Formula & Functional & Remark & Result \\
\hline
P6$_3$/mmc Co(0001) on top of R$\bar{3}$m B(10$\bar{1}$1) & r²SCAN+rVV10 & this method failed a lab check: work of separation & separation work 4.43 J m⁻² \\
Pmmn TaNi$_3$(001) on top of I$\bar{4}$2d ZnSiAs$_2$(110) & r²SCAN+rVV10 & this method failed a lab check: work of separation & separation work 2.67 J m⁻² \\
Pnma PtGe(101) on top of Fm$\bar{3}$m Cu(111), lattice match 3 & r²SCAN+rVV10 & - & separation work 2.91 J m⁻²; shortest interfacial contact distance 2.44 Å; ΔΦ (PtGe relative to Cu) -0.0534 eV \\
P6$_3$/mmc InSe(0001) on top of P6$_3$/mmc MoS$_2$(0001) & r²SCAN+rVV10 & - & separation work 0.244 J m⁻²; shortest interfacial contact distance 3.47 Å; interface dipole barrier 0.0311 eV \\
Fm$\bar{3}$m CaS(100) on top of P6$_3$/mmc SrIn$_2$P$_2$(10$\bar{1}$2) & r²SCAN+rVV10 & - & separation work 0.788 J m⁻²; shortest interfacial contact distance 2.17 Å; interface dipole barrier -1.74 eV \\
Fm-3m HfC(100) on Fm-3m ZrC(100) & r²SCAN+rVV10 & - & separation work 4.18 J m⁻²; shortest interfacial contact distance 2.32 Å; ΔΦ (HfC relative to ZrC) 0.164 eV \\
P$\bar{3}$m1 MgCl$_2$(0001) on top of Ibam SiS$_2$(100) & r²SCAN+rVV10 & - & separation work 0.0980 J m⁻²; shortest interfacial contact distance 3.54 Å; interface dipole barrier 0.0494 eV \\
P63/mmc K3Sb(10-10) on Immm Rb2PtS2(011) & r²SCAN+rVV10 & - & separation work 0.351 J m⁻²; shortest interfacial contact distance 3.07 Å; interface dipole barrier 0.384 eV \\
Pm$\bar{3}$m RuAl(110) on top of Pm$\bar{3}$m BaZrO$_3$(110), lattice match 2 & r²SCAN+rVV10 & this method failed a lab check: work of separation & separation work 1.55 J m⁻² \\
Fm$\bar{3}$m NaBr(110) on top of Ia$\bar{3}$d Y$_3$Al$_5$O$_{12}$(100), lattice match 3 & r²SCAN+rVV10 & - & separation work 0.869 J m⁻²; shortest interfacial contact distance 2.17 Å; interface dipole barrier 0.0710 eV \\
I4/mmm In(001) on top of P4$_2$/nmc HfO$_2$(001) & r²SCAN+rVV10 & this method failed a lab check: work of separation & separation work 0.391 J m⁻² \\
F$\bar{4}$3m InAs(110) on top of R$\bar{3}$m Tl$_2$O(0001) & r²SCAN+rVV10 & - & separation work 0.295 J m⁻²; shortest interfacial contact distance 3.28 Å; interface dipole barrier 0.314 eV \\